Simulation summary

Within r2SCAN + Boltzmann transport with a constant mean free path, D023-ZrGa3 (I4/mmm) (r2SCAN structure) (remark: not checked against measurements) is found to have a transverse orbital magnetoresistance Δρ/ρ (averaged over three axes, with field times mean free path at 100 T nm) of 1.3 %, a transverse orbital magnetoresistance Δρ/ρ (averaged over three axes, with field times mean free path at 1000 T nm) of 40 %, a longitudinal orbital magnetoresistance Δρ/ρ (averaged over three axes, with field times mean free path at 100 T nm) of 0.81 % and a longitudinal orbital magnetoresistance Δρ/ρ (averaged over three axes, with field times mean free path at 1000 T nm) of 22 %. alpha-AuSe (r2SCAN-optimized geometry with lattice parameters b < c < a) was studied in r2SCAN + Boltzmann transport with a constant mean free path (remark: not checked against measurements; without dispersion, so weakly bound layers or chains may lie too far apart), where its transverse orbital magnetoresistance Δρ/ρ (averaged over three axes, with field times mean free path at 100 T nm) equals 1.3 %, its transverse orbital magnetoresistance Δρ/ρ (averaged over three axes, with field times mean free path at 1000 T nm) equals 97 %, its longitudinal orbital magnetoresistance Δρ/ρ (averaged over three axes, with field times mean free path at 100 T nm) equals 0.35 % and its longitudinal orbital magnetoresistance Δρ/ρ (averaged over three axes, with field times mean free path at 1000 T nm) equals 6.4 %. Within HSE06 + Boltzmann transport with a constant mean free path, tetragonal RuNb (P4/mmm) (crystal structure from r2SCAN) (remark: not checked against measurements; the lattice has imaginary phonons at 295 K in one or more functionals) is found to have a transverse orbital magnetoresistance Δρ/ρ (averaged over three axes, with field times mean free path at 100 T nm) of 0.36 %, a transverse orbital magnetoresistance Δρ/ρ (averaged over three axes, with field times mean free path at 1000 T nm) of 18 %, a longitudinal orbital magnetoresistance Δρ/ρ (averaged over three axes, with field times mean free path at 100 T nm) of 0.19 % and a longitudinal orbital magnetoresistance Δρ/ρ (averaged over three axes, with field times mean free path at 1000 T nm) of 7.2 %. orthorhombic Au3Lu (Pmmn) (at the r2SCAN equilibrium geometry, lattice constants ordered a < c < b) was studied in PBEsol + Boltzmann transport with a constant mean free path (remark: not checked against measurements), where its transverse orbital magnetoresistance Δρ/ρ (averaged over three axes, with field times mean free path at 100 T nm) equals 2.9 %, its transverse orbital magnetoresistance Δρ/ρ (averaged over three axes, with field times mean free path at 1000 T nm) equals 64 %, its longitudinal orbital magnetoresistance Δρ/ρ (averaged over three axes, with field times mean free path at 100 T nm) equals 1.3 % and its longitudinal orbital magnetoresistance Δρ/ρ (averaged over three axes, with field times mean free path at 1000 T nm) equals 18 %. YPd2In (Fm-3m) (r2SCAN structure) was studied in PBEsol + Boltzmann transport with a constant mean free path (remark: not checked against measurements; the lattice has imaginary phonons at 295 K in one or more functionals), where its transverse orbital magnetoresistance Δρ/ρ (averaged over three axes, with field times mean free path at 100 T nm) equals 1.3 %, its transverse orbital magnetoresistance Δρ/ρ (averaged over three axes, with field times mean free path at 1000 T nm) equals 35 %, its longitudinal orbital magnetoresistance Δρ/ρ (averaged over three axes, with field times mean free path at 100 T nm) equals 0.55 % and its longitudinal orbital magnetoresistance Δρ/ρ (averaged over three axes, with field times mean free path at 1000 T nm) equals 12 %. Heusler GaHfNi2 (crystal structure from r2SCAN) was studied in r2SCAN+SOC + Boltzmann transport with a constant mean free path (remark: not checked against measurements), where its transverse orbital magnetoresistance Δρ/ρ (averaged over three axes, with field times mean free path at 100 T nm) equals 1.2 %, its transverse orbital magnetoresistance Δρ/ρ (averaged over three axes, with field times mean free path at 1000 T nm) equals 39 %, its longitudinal orbital magnetoresistance Δρ/ρ (averaged over three axes, with field times mean free path at 100 T nm) equals 0.69 % and its longitudinal orbital magnetoresistance Δρ/ρ (averaged over three axes, with field times mean free path at 1000 T nm) equals 13 %. Within r2SCAN + Boltzmann transport with a constant mean free path, tetragonal Ag2BaGe2 (I4/mmm) (crystal structure from r2SCAN) (remark: not checked against measurements) is found to have a transverse orbital magnetoresistance Δρ/ρ (averaged over three axes, with field times mean free path at 100 T nm) of 0.68 %, a transverse orbital magnetoresistance Δρ/ρ (averaged over three axes, with field times mean free path at 1000 T nm) of 25 %, a longitudinal orbital magnetoresistance Δρ/ρ (averaged over three axes, with field times mean free path at 100 T nm) of 0.28 % and a longitudinal orbital magnetoresistance Δρ/ρ (averaged over three axes, with field times mean free path at 1000 T nm) of 10 %. LuPt2Si2 (I4/mmm) (r2SCAN structure) was studied in r2SCAN+SOC + Boltzmann transport with a constant mean free path (remark: not checked against measurements), where its transverse orbital magnetoresistance Δρ/ρ (averaged over three axes, with field times mean free path at 100 T nm) equals 0.67 %, its transverse orbital magnetoresistance Δρ/ρ (averaged over three axes, with field times mean free path at 1000 T nm) equals 30 %, its longitudinal orbital magnetoresistance Δρ/ρ (averaged over three axes, with field times mean free path at 100 T nm) equals 0.23 % and its longitudinal orbital magnetoresistance Δρ/ρ (averaged over three axes, with field times mean free path at 1000 T nm) equals 9.6 %. Within r2SCAN + Boltzmann transport with a constant mean free path, tetragonal Cu2TlS2 (I4/mmm) (crystal structure from r2SCAN) (remark: not checked against measurements) is found to have a transverse orbital magnetoresistance Δρ/ρ (averaged over three axes, with field times mean free path at 100 T nm) of 0.88 %, a transverse orbital magnetoresistance Δρ/ρ (averaged over three axes, with field times mean free path at 1000 T nm) of 36 %, a longitudinal orbital magnetoresistance Δρ/ρ (averaged over three axes, with field times mean free path at 100 T nm) of 0.46 % and a longitudinal orbital magnetoresistance Δρ/ρ (averaged over three axes, with field times mean free path at 1000 T nm) of 17 %. Ca2Pd2Cd (Immm) (r2SCAN structure, axes a < b < c) was studied in PBEsol + Boltzmann transport with a constant mean free path (remark: not checked against measurements), where its transverse orbital magnetoresistance Δρ/ρ (averaged over three axes, with field times mean free path at 100 T nm) equals 1.3 %, its transverse orbital magnetoresistance Δρ/ρ (averaged over three axes, with field times mean free path at 1000 T nm) equals 32 %, its longitudinal orbital magnetoresistance Δρ/ρ (averaged over three axes, with field times mean free path at 100 T nm) equals 0.67 % and its longitudinal orbital magnetoresistance Δρ/ρ (averaged over three axes, with field times mean free path at 1000 T nm) equals 13 %. tetragonal InLa2Ge2 (P4/mbm) (crystal structure from r2SCAN) was studied in r2SCAN+SOC + Boltzmann transport with a constant mean free path (remark: not checked against measurements), where its transverse orbital magnetoresistance Δρ/ρ (averaged over three axes, with field times mean free path at 100 T nm) equals 3.5 %, its transverse orbital magnetoresistance Δρ/ρ (averaged over three axes, with field times mean free path at 1000 T nm) equals 70 %, its longitudinal orbital magnetoresistance Δρ/ρ (averaged over three axes, with field times mean free path at 100 T nm) equals 0.58 % and its longitudinal orbital magnetoresistance Δρ/ρ (averaged over three axes, with field times mean free path at 1000 T nm) equals 9.9 %. hexagonal PdNiSi (P-62m) (crystal structure from r2SCAN) was studied in LAK + Boltzmann transport with a constant mean free path (remark: not checked against measurements), where its transverse orbital magnetoresistance Δρ/ρ (averaged over three axes, with field times mean free path at 100 T nm) equals 1.3 %, its transverse orbital magnetoresistance Δρ/ρ (averaged over three axes, with field times mean free path at 1000 T nm) equals 47 %, its longitudinal orbital magnetoresistance Δρ/ρ (averaged over three axes, with field times mean free path at 100 T nm) equals 0.41 % and its longitudinal orbital magnetoresistance Δρ/ρ (averaged over three axes, with field times mean free path at 1000 T nm) equals 11 %.